Calculated properties

Calculations on the reaction AlH(CH3)2* → Al(CH3)2* + H* on Al-terminated RuAl(100) precovered with 3.1 (Cp) per nm² (1.61 nm² cell) with rev-vdW-DF2 yield an Al–H distance in the transition state, breaking bond of 3.37 Å, a ν_imag of the transition state (magnitude, slab frozen) of 218 cm⁻¹, a net charge on the adsorbate at the saddle point (Bader partitioning) of -0.37 e and a ZPE correction to E_a,fwd of -0.05 eV.